Simulation summary

compound; system; theory; remark; result
dissociation of adsorbed Ni(CH2CHCH) into Ni* and CH2CHCH* on Ni/Si-terminated NiSi(111); -; rev-vdW-DF2; this method puts whole depositions too far uphill; reaction energy (each species adsorbed separately) -0.07 eV
one V atom on a perfect, vacancy-free 1H-MoTe2 ML sheet (freestanding); -; HSE06+rVV10 on r2SCAN+rVV10 geometries; the same calculation in r2SCAN+rVV10 missed its lab check; "binding energy (at its deepest site, against the free atom, positive if bound) 3.89 eV; energy relative to the free atom (at the transition state for passing through) -0.64 eV"
amorphous HfO2 surface bearing 6.7 OH groups per nm²; "reaction C3H7Cl2OSi* + H2O → C3H8Cl2OSi + OH* at a full inhibitor layer of trichloro(propyl)silane (bound by Si(nPr)Cl3 + H* → SiC3H7Cl2* + HCl; 2.5 per nm²), 1.19 nm² surface unit cell, gas-phase pressure of 10 Pa"; transition-state theory on r2SCAN+rVV10; "this method missed its lab check on layers' densities and losses; one patch of a glass that a learned potential made"; "Arrhenius activation energy of the reaction from the adsorbed state (250 °C) 0.96 eV; log10 of the prefactor of the reaction from the adsorbed state in s⁻¹ (250 °C) 11.6; log10 of the rate constant of the reaction from the adsorbed state in s⁻¹ (250 °C) 2.4; log10 of the reverse rate constant in s⁻¹ (250 °C) 10.9; Arrhenius activation energy of desorption of the gaseous product (250 °C) 0.75 eV; log10 of the prefactor of desorption of the gaseous product in s⁻¹ (250 °C) 18.6"
amorphous In-Ga oxide (In:Ga = 1:1); "O vacancy (charge +1; the missing O was bonded to 2 In and 1 Ga; nearest metals In at 2.0 Å, In at 3.0 Å, Ga at 3.1 Å, Ga at 3.2 Å and Ga at 3.3 Å)"; r²SCAN; "not checked against measurements; a learned potential made the glass; this form is never the stable one in HSE06"; "standard deviation of the whole ESR pattern from In, Ga and H hyperfine splittings 749.6 mT; standard deviation of the whole ESR pattern from In, Ga and H hyperfine splittings (without the nucleus that adds most) 20.2 mT; participation ratio of the spin (as a share of a cell of about 180 atoms) 0.020"
amorphous Si3N4 with 4.3 NH2 and 4.3 NH per nm²; "MoO2Cl2 adsorbed on a full inhibitor layer of acetylacetone (enol) (bound by Hacac + NH2* → C5H7O2* + NH3; 3.4 per nm²), less one molecule per cell,, 1.16 nm² cell, gas at 10 Pa"; transition-state theory on HSE06-D3(BJ)//r2SCAN+rVV10; "not checked against measurements; one patch of a glass that a learned potential made; the slab has a lower form; with estimated vibrations"; log10 of the equilibrium fractional coverage by the intact molecule, ignoring reactions (400 °C) -7.2
alpha-quartz SiO2; point defect Cu(Si), charge -2, spin 1/2, about C2 symmetry, nucleus: Si with 4 O at 1.59 to 1.62 Å, 5.94 Å from the atom with the most spin, mean of 2 alike; DD-PBE0 on HSE06 geometries; -; net spin on the atom (in its Voronoi cell) 0.000 electrons
an O vacancy near the interface of amorphous ZrO2 on amorphous Al2O3; 4.2 Å into the amorphous ZrO2 from interface 1, at a site bonded to 3 Zr; r²SCAN; "one site in one model; the glass itself may hold the carrier; the same calculation in HSE06 missed its lab check"; "transition level above valence band of amorphous ZrO2 (+1/0) 3.59 eV; transition level above valence band of amorphous ZrO2 (0/-1) 3.89 eV"
the aqueous oxidation of the Si-Ge bond of Si(OSiH3)2(GeH3)-GeH3 (a cluster model of SiGe under its native oxide) by HO2⁻; 3 further explicit waters, etchant at 1 mol/L, multistep oxidation; ωB97M-V/SMD//B3LYP-D4; "this method missed its lab check; no saddle was found, so a constrained structure stands in for it"; electronic energy of the first transition state relative to the separated reactants (Si-O forms) -27.7 kJ/mol
reaction cyclo[C(CH(CH3)2)CHCH2C(CH3)CHCH]* → cymene* + H* on Ru(0001); cymene: p-cymene; harmonic transition-state theory on optB88-vdW//rev-vdW-DF2; the same calculation in rev-vdW-DF2 missed its lab check on barriers; "log10 of the forward rate constant in s⁻¹ (200 °C) 9.6; log10 of the forward rate constant in s⁻¹ (300 °C) 10.3; log10 of the forward rate constant in s⁻¹ (400 °C) 10.8; log10 of the backward rate constant in s⁻¹ (300 °C, per site at unit coverages) 3.6"
formation of GeH3(OH) and GeCl(OH)3 from HCl and Ge(OH)3(OGeH3) in aqueous solution; undissociated species, c = 1 mol/L, pure H2O as implicit solvent only; DLPNO-CCSD(T)/CBS//B3LYP-D4 plus ωB97M-V/SMD solvation; checked against only a few measurements; Gibbs energy of reaction at 25 °C -24.7 kJ/mol
electron-attachment-induced fragmentation of vapor-phase CHF2CHF into C2HF3⁻ and neutral H; parent molecule: 1,2,2-trifluoroethyl radical; r2SCAN-D4//ωB97X-D3(BJ); not checked against measurements; thermochemical threshold energy at 0 K 2.42 eV
reaction in which gaseous MoF6 and Al(N(CH3)2)3 swap ligands to produce gaseous Mo(N(CH3)2)F5 and Al(N(CH3)2)2F; -; ωB97M-V//ωB97X-D3(BJ); not checked against measurements; "reaction enthalpy at 298 K -113.6 kJ/mol; Gibbs energy of reaction at 100 °C and 1 bar -132.8 kJ/mol; Gibbs energy of reaction at 200 °C and 1 bar -137.1 kJ/mol; Gibbs energy of reaction at 300 °C and 1 bar -141.2 kJ/mol; Gibbs energy of reaction at 400 °C and 1 bar -145.3 kJ/mol"
gaseous SiEt2Cl2; name: dichlorodiethylsilane; ωB97X-D3(BJ); -; zero-point energy 3.715 eV
Cu(111) with 4.6 Cl per nm² on its terrace; etch step *CuCl + *Cl → CuCl2(g) (the Cu is an adatom, and takes Cl from the terrace), 0.88 nm² cell; transition-state theory on RPBE//r2SCAN+rVV10; "not checked against measurements; the products lie above the transition state"; "log10 of the rate constant of crossing the barrier in s⁻¹ (25 °C) 10.5; log10 of the rate constant of crossing the barrier in s⁻¹ (250 °C) 11.5; log10 of the rate constant of crossing the barrier in s⁻¹ (600 °C) 12.0"
H transfer from adsorbed cyclo[CH2CH2CHCHCH] to the W(110) surface to form adsorbed cyclopentadiene; -; harmonic transition-state theory on RPBE//rev-vdW-DF2; -; "log10 of the forward rate constant in s⁻¹ (200 °C) 11.5; log10 of the forward rate constant in s⁻¹ (300 °C) 11.8; log10 of the forward rate constant in s⁻¹ (400 °C) 12.0; log10 of the backward rate constant in s⁻¹ (300 °C, per site at unit coverages) 6.1"
low-density non-crystalline InGaZnO4 (mass density 5.53 g/cm³); Ga atom (bonded to 4 O at 1.77 to 1.92 Å), pristine structure from quench run 2; HSE06 on r2SCAN geometries; "such values missed their lab check; a learned potential made the glass"; quadrupole coupling C_Q of ⁷¹Ga 22.2 MHz